Simulation summary

When KMg2Zn2Bi3 [R-3m] is calculated with GGA-PBEsol (remark: doubtful: the cell and its end members may not have kept one structure), the excess enthalpy over a mechanical mixture of R-3m KMg4Bi3 and R-3m KZn4Bi3 is -20.51 meV per atom.